Computed values

compound	case	theory	remark	overall reaction energy per atom removed [eV]
YF3(010)	reaction Y* + 3 F* + 3 HCl(g) → Y vacancy + YCl3(g) + 3 HF(g) at a top Y atom (originally bonded to 8 F), 1.66 nm² cell	r²SCAN+rVV10	this method missed its lab check on which materials etch	6.68